Calculated properties

We ran r²SCAN on O diffusion along the coincidence interface of Cu(111) with Ta-terminated trigonal Ta2N(0001) (matched at 13:9 surface cells, rotated by 13.9°, Ta2N strained by -1.2% and -1.2%) (remark: this method missed its lab check; an idealized interface) and found that its energy penalty for substitutional occupancy by O relative to its most stable state there is 0.11 eV and its interstitial O energy relative to the most stable O site there is 0.00 eV.
When O diffusion along the coincidence interface of Mo(110) with TiN(001) (matched at 12:10 surface cells, rotated by 26.2°, TiN strained by -1.9% and -4.1%) is calculated with r²SCAN (remark: this method missed its lab check; an idealized interface), the energy penalty for substitutional occupancy by O relative to its most stable state there is 1.19 eV and the interstitial O energy relative to the most stable O site there is 0.00 eV.
We ran r²SCAN on O diffusing through the bulk of bcc W (remark: this method missed its lab check) and found that its energy penalty for substitutional occupancy by O relative to its most stable state there is 0.28 eV and its interstitial O energy relative to the most stable O site there is 0.00 eV.
We ran GGA-PBEsol on O diffusion along the coincidence interface of Cu(111) with C-terminated 3C-SiC(-1-1-1) (matched at 13:9 surface cells, rotated by 13.9°, SiC strained by -1.4% and -1.4%) (remark: the same calculation in r2SCAN missed its lab check; an idealized interface) and found that its energy penalty for substitutional occupancy by O relative to its most stable state there is 0.00 eV and its interstitial O energy relative to the most stable O site there is 0.32 eV.